DFT results

- CuSnZr (P6̄m2): PET-MAD-S 1.6 (machine-learned potential) E_f -0.38 eV/atom